1. underdense amorphous InGaZnO4 of density 5.53 g/cm³, O atom (neighbours In at 2.08 Å (which has 5 O), In at 2.12 Å (5 O), In at 2.33 Å (6 O), In at 2.34 Å (6 O)), quenched structure 1, no defects, broadening of 1 eV, energy axis shifted so the ZnO peak matches experiment: r2SCAN with half a core hole (remark: not checked against measurements; a learned potential made the glass) absolute height of the 1st of 3 peaks in the oxygen K-edge absorption spectrum 1.36 Mb, O K-edge XANES peak height (absolute cross section, 2nd of 3 peaks) 0.71 Mb, maximum cross-section of the 3rd of 3 peaks in the O K-edge absorption spectrum 0.70 Mb